Calculated properties

r2SCAN+U run on CaCoSi2O6 in C2/c, (010) surface, ending in half a plane of O over Ca finished: lowest empty surface level below the bottom of the conduction band = 0.48 eV, tensile surface stress τ averaged over in-plane directions = 1.2 N/m
r2SCAN+U run on (10-11)-oriented BaFe4O7 surface in P63/m, no. 176, outermost layer O, subsurface O and Fe finished: lowest empty surface level below the bottom of the conduction band = 0.54 eV, tensile surface stress τ averaged over in-plane directions = 0.5 N/m
r2SCAN+U run on hetaerolite (ZnMn2O4), (110) slab, outermost layer half a layer of Zn, subsurface 2 O finished: lowest empty surface level below the bottom of the conduction band = 0.83 eV, tensile surface stress τ averaged over in-plane directions = 2.7 N/m
r2SCAN+U+rVV10 run on (101)-oriented C6H12N2NiO6 surface in P21, no. 4, outermost layer H (out of CH), subsurface OH3 (out of CONH3), H, half a layer of H, H, CN (out of CONH3), CN, CH, 2 H, C (out of CH) and Ni finished: lowest empty surface level below the bottom of the conduction band = 0.40 eV, tensile surface stress τ averaged over in-plane directions = 0.0 N/m
r2SCAN+U run on (010)-oriented Co2(TeO3)F2 surface in Pnma, no. 62, outermost layer half a layer of TeO, subsurface O finished: lowest empty surface level below the bottom of the conduction band = 0.27 eV, tensile surface stress τ averaged over in-plane directions = 1.1 N/m
r2SCAN+U run on (11-1)-oriented NiV2O6 surface in P-1, no. 2, outermost layer 3 O, subsurface Ni finished: lowest empty surface level below the bottom of the conduction band = 0.24 eV, tensile surface stress τ averaged over in-plane directions = 0.8 N/m
r2SCAN+U run on Ca5VO6 in C2/m, (10-1) surface, ending in Ca5VO6 over Ca5VO6 finished: lowest empty surface level below the bottom of the conduction band = 0.94 eV, tensile surface stress τ averaged over in-plane directions = 2.1 N/m
r2SCAN+U run on V2SiO4 in Pnma, (110) surface, ending in 2 O over SiO finished: lowest empty surface level below the bottom of the conduction band = 1.14 eV, tensile surface stress τ averaged over in-plane directions = 1.2 N/m
r2SCAN+rVV10 run on C5H10CuO6 in P21, (10-1) surface, ending in H (out of H3O4) over H2O4 (out of H3O4) and H finished: lowest empty surface level below the bottom of the conduction band = 0.27 eV, tensile surface stress τ averaged over in-plane directions = 0.4 N/m
r²SCAN run on (010)-oriented ScVPt2Sn2 surface in Pmn21, no. 31, outermost layer ScSn, subsurface Pt finished: lowest empty surface level below the bottom of the conduction band = 0.12 eV, tensile surface stress τ averaged over in-plane directions = 1.1 N/m
r²SCAN run on Ba3Ga2N4 in Pnna, (001) surface, ending in 3 Ba over 2 N finished: lowest empty surface level below the bottom of the conduction band = 0.89 eV, tensile surface stress τ averaged over in-plane directions = 1.5 N/m
r²SCAN run on (010)-oriented YAlS3 surface in Pnma, no. 62, outermost layer half a layer of Al, subsurface S finished: lowest empty surface level below the bottom of the conduction band = 0.12 eV, tensile surface stress τ averaged over in-plane directions = -0.4 N/m
r2SCAN+rVV10 run on (100)-oriented CsSbS2 surface in P21/c, no. 14, outermost layer Sb, subsurface S finished: lowest empty surface level below the bottom of the conduction band = 0.15 eV, tensile surface stress τ averaged over in-plane directions = 0.2 N/m
r²SCAN run on (001)-oriented CaAgPO4 surface in Cmcm, no. 63, outermost layer half a layer of Ca, subsurface O finished: lowest empty surface level below the bottom of the conduction band = 0.28 eV, tensile surface stress τ averaged over in-plane directions = 0.6 N/m
r²SCAN run on SrBr2·H2O in Pnma, (101) surface, ending in H over Br, O and H finished: lowest empty surface level below the bottom of the conduction band = 0.30 eV, tensile surface stress τ averaged over in-plane directions = 0.5 N/m
r²SCAN run on (001)-oriented Mg4TiN4 surface in P-1, no. 2, outermost layer half a layer of Mg, subsurface N finished: lowest empty surface level below the bottom of the conduction band = 0.86 eV, tensile surface stress τ averaged over in-plane directions = 1.5 N/m